First-principles data

crystal, symmetry, theory, bulk modulus B [GPa]
C₁₀H₁₇Br₂N₃, "P2₁, No. 4", r2SCAN+rVV10, 13